Computed values

According to r2SCAN, Ca₂O₃Zn (Cc, monoclinic) has an electron effective mass m* of 0.41 m₀. According to r2SCAN, BeP₂Si (Pna2₁, orthorhombic) has an electron effective mass m* of 0.34 m₀.